compound; space group; theory; logarithmic volume derivative of the magnetic moment; bulk modulus [GPa]
VNiSi; Pnma; r2SCAN; 4.30; 169
GdPt; Pnma; r2SCAN; 0.07; 106